Simulation summary

According to ωB97M-V//ωB97X-D3(BJ), the vapor-phase conversion of IrF6 to Ir((CH3)3CNH)F5 by protonolysis with (CH3)3CNH2 (byproduct HF) (remark: this method missed its lab check on transition metals' reaction enthalpies; spin-contaminated; strong spin-orbit coupling is left out) has an enthalpy change from reactants to products at 298 K of -139.6 kJ mol⁻¹, a Gibbs free energy of reaction at 100 °C and 1 bar of -135.7 kJ mol⁻¹, a Gibbs free energy of reaction at 200 °C and 1 bar of -134.2 kJ mol⁻¹, a Gibbs free energy of reaction at 300 °C and 1 bar of -132.8 kJ mol⁻¹ and a Gibbs free energy of reaction at 400 °C and 1 bar of -131.4 kJ mol⁻¹. According to optB88-vdW//PBE0-D3(BJ), the gas-phase reaction Al(CH3CH(CH3)O)(CH3)2 → Al(CH3)2 + CH3CH(CH3)O (remark: not checked against measurements) has a molar enthalpy of reaction at 298 K of 468.3 kJ mol⁻¹. According to ωB97M(2)//PBE0-D3(BJ), the gas-phase reaction SiH3Br → SiHBr + H2 (remark: not checked against measurements) has a molar enthalpy of reaction at 298 K of 193.5 kJ mol⁻¹. According to ωB97M-V//PBE0-D3(BJ), the gas-phase reaction ZrCl3(NEt2) → ZrCl3(NHEt) + C2H4 (remark: not checked against measurements) has a reaction enthalpy change, ΔH_rxn (298 K) of 83.4 kJ mol⁻¹, a reaction Gibbs free energy at 298 K and 1 bar of 33 kJ mol⁻¹, a reaction Gibbs free energy at 500 K and 1 bar of -3 kJ mol⁻¹ and a reaction Gibbs free energy at 700 K and 1 bar of -39 kJ mol⁻¹. At the optB88-vdW//PBE0-D3(BJ) level, the gas-phase reaction Al(N(CH3)2)Br2 → Al(CH3NCH2)Br2 + H (remark: not checked against measurements) shows a molar enthalpy of reaction at 298 K of 371.5 kJ mol⁻¹. At the CCSD(T)//PBE0-D3(BJ) level, the gas-phase reaction BiH2(nPr) → BiH3 + propene (remark: not checked against measurements) shows a reaction enthalpy change, ΔH_rxn (298 K) of 90.0 kJ mol⁻¹. At the optB88-vdW//PBE0-D3(BJ) level, the gas-phase reaction Al(N(CH3)2)F2 → Al(N(CH3)2)F + F (remark: not checked against measurements) shows a molar enthalpy of reaction at 298 K of 653.0 kJ mol⁻¹. At the ωB97M(2)//PBE0-D3(BJ) level, the gas-phase reaction TiCl3 → TiCl2 + Cl shows a molar enthalpy of reaction at 298 K of 433.6 kJ mol⁻¹. At the r2SCAN-D4//PBE0-D3(BJ) level, the gas-phase reaction Rh(CH2CHCH2)3 → RhH(CH2CHCH2)2 + CH2CCH2 (remark: not checked against measurements) shows a molar enthalpy of reaction at 298 K of 183.4 kJ mol⁻¹. According to PBE0-D3(BJ), the gas-phase reaction Pt(CH3)2(cod) → Pt(cod) + C2H6 (cod: 1,5-cyclooctadiene) (remark: not checked against measurements) has a molar enthalpy of reaction at 298 K of 180.0 kJ mol⁻¹ and a ΔS_rxn (298 K, 1 bar) of 164 J/(mol K). According to r2SCAN+rVV10//PBE0-D3(BJ), the gas-phase reaction MoOCl → MoO + Cl has a molar enthalpy of reaction at 298 K of 465.7 kJ mol⁻¹. At the RPBE//PBE0-D3(BJ) level, the gas-phase reaction cyclo[CH(SiCl3)CHCHCHCH] → cyclo[C(SiCl3)CHCHCHCH] + H (remark: not checked against measurements) shows a molar enthalpy of reaction at 298 K of 313.7 kJ mol⁻¹.